Calculated properties

## Mg3Zn5S6Se2 (space group P3m1), on the lattice of Cd3Zn5S6Se2
r2SCAN results
electron band mass: 0.22 m_e

## C<sub>3</sub>H<sub>3</sub>IN<sub>2</sub>O<sub>3</sub> (space group P2<sub>1</sub>/m, #11)
LDA results
remark: doubtful
electron band mass: 4.66 m_e